Simulation summary

Within r2SCAN meta-GGA, AgAuCu2Al8 in C222 (remark: doubtful: the cell and its end members may not have kept one structure) is found to have an energy of mixing from AuCuAl4 and AgCuAl4 in the Cmme structure of -4.621 meV/atom.